compound & system & functional & remark & work function shift ΔΦ on coating [eV] \\
\hline
bare Al(111) & ordered monolayer of the thiol C12H23F3S (R-SH → RS* + ½ H2, R = 12,12,12-trifluorododecyl), 4.15 molecules per nm², 2 per cell & r²SCAN+rVV10 on rev-vdW-DF2 geometries & this kind of calculation missed its lab check; such changes were mostly too negative; a thicker slab binds a little more weakly & 0.82 \\
bare (111)-oriented rhodium surface & ordered monolayer of the phosphonic acid C12H11O3P (R-PO(OH)2 → RPO3H* + ½ H2, R = biphenyl-4-yl), 4.6 molecules/nm², 2 per cell & BEEF-vdW on rev-vdW-DF2 geometries & this kind of calculation missed its lab check; such changes were mostly too negative & -1.96 \\
bare Ni(111) & ordered monolayer of the carboxylic acid C13H26O2 (R-COOH → RCOO* + ½ H2, R = dodecyl), 5.5 molecules per nm², 2 per cell & r²SCAN+rVV10 on rev-vdW-DF2 geometries & this kind of calculation missed its lab check; such changes were mostly too negative & -1.39 \\
bare Re(0001) & ordered monolayer of the carboxylic acid C11H5F17O2 (R-COOH → RCOO* + ½ H2, R = 1H,1H,2H,2H-perfluorodecyl), 3.81 molecules per nm², 1 per cell & optB88-vdW on rev-vdW-DF2 geometries & this kind of calculation missed its lab check; such changes were mostly too negative; noisy by about 0.05 eV & 0.36 \\